Al(CH2CHCH2)(C2H5) on Al/Ir-terminated IrAl(110) by rev-vdW-DF2 -> adsorbate net charge from Bader charge analysis 0.46 e, ΔΦ_ads at an area of 1.02 nm² per adsorbate -0.63 eV, maximum harmonic vibrational wavenumber of the adsorbate 3066 cm-1
transition state in the aqueous cleavage of the Si-O bond of Si(CH3)3-OSiH3 (a cluster model of a low-k organosilicate) by H3PO4 with H3O⁺, 3 further explicit waters, etchant at 1 mol/L, its parts already together, direct path with no adduct; at this point: Si-O forms, Si-O breaks and 2 H transfers by ωB97M-V/SMD//B3LYP-D4 -> Wiberg bond order between the central Si and the leaving O 0.42, intrinsic atomic orbital (IAO) charge on the Si center 1.50 e, charge of the departing O atom in the intrinsic atomic orbital basis -0.85 e, Wiberg bond index of the forming Si–O bond 0.20
interstitial F in amorphous In-Zn oxide (In:Zn = 2:1), at a site where it rests at charge -1 as a fluoride ion, with F bonded to In at 2.10 Å, Zn at 2.22 Å, In at 2.47 Å, Fermi level at the conduction band minimum, against ½F2 by r2SCAN (remark: a learned potential made the glass; not checked against measurements; one site in one model; includes a lasting rearrangement of the glass) -> energy required to form the defect in charge state -1 -2.88 eV
zinc-blende gallium phosphide, Sn_P defect, q = -1, without phonon-carrier scattering by HSE06 (partly with r2SCAN force constants) + T-matrix and Boltzmann transport (remark: the same calculation in r2SCAN missed its lab check on dopants that give free carriers; the defect's scattering is probably a little low) -> lattice thermal conductivity at 300 K for a defect concentration of 1 × 10¹⁷ cm⁻³ 113 W/m·K, lattice thermal conductivity κL (300 K, 1e18 defects/cm³) 105 W/m·K, lattice thermal conductivity at 300 K for a defect concentration of 1 × 10¹⁹ cm⁻³ 76.5 W/m·K, lattice contribution to the thermal conductivity at 300 K with 1 × 10²⁰ defects per cm³ 41.1 W/m·K, lattice part of the thermal conductivity at 300 K with 1 × 10²¹ defects per cm³ 18.1 W/m·K